Compound & Symmetry & System & Theory & Result \\
\hline
ZrTiTaVN₂ & Pmm2 & (1,1) superlattice & DFT (r2SCAN) & density of states within about 0.4 eV of the Fermi energy 0.473 states/eV per atom \\
MoCo₃Ni₄ & I4/mmm & - & DFT (r2SCAN) & net spin moment 0.86 μ_B/atom \\
Ca₂LiCdGa₆ & P4̄m2 & (2,2) superlattice & DFT (r2SCAN) & computed bandgap 0.00 eV \\
NiZr & P2₁/m & - & PBEsol+DMFT & maximum long-time d-shell magnetic moment in the paramagnetic phase 0.048 Bohr magnetons; largest unscreened (instantaneous) d-shell local moment 1.048 Bohr magnetons; quasiparticle mass enhancement factor m*/mb 1.072 \\
TaPd & P4/nmm & - & PBEsol+DMFT & computed bandgap 0.00 eV \\
Hf2Ta2WRu & P4/mmm & 1 + 1 superlattice & MACE-MPA-0 (machine-learned potential) & bulk elastic modulus 198 GPa \\
Mg₃ZnSe₂S₂ & Pm & (2,2) superlattice & PBEsol+D3(BJ) & computed bandgap 2.13 eV \\
chromium thiochloride (CrSCl) & - & ultrathin sheet, bilayer, 180° twist, Cl on top of Cr & r2SCAN+rVV10 & maximum spin magnetic moment on a single atom 2.920 Bohr magnetons; bilayer binding energy 0.232 J/m2 \\